First-principles data

Sr6IrRhC6P4N2 in Pm by CAM-B3LYP => mixing energy relative to Sr3IrC3P2N and Sr3RhC3P2N in the Pm structure -8.221 meV per atom